DFT results

We ran PET-OMat-S (machine-learned potential) on Sr2Si3 [Cmcm, No. 63] ((001)-plane biaxial strain: +2.4%) and found that its strain energy is 6.206 meV/atom and its mean in-plane stress σ∥ (positive = tensile) is 1.651 GPa.

When MnBaSi [P213, No. 198] is calculated with PBE, the ΔEf is -0.05 eV/atom.